First-principles data

At the r²SCAN level, CsRb5BaBi4Zr4O18 (P2/m) shows a net magnetic moment μ of 0.00 Bohr magnetons per atom.
According to r²SCAN+rVV10, Sr4MgSiTe2Se (P4/nmm) has a net magnetic moment μ of 0.00 Bohr magnetons per atom.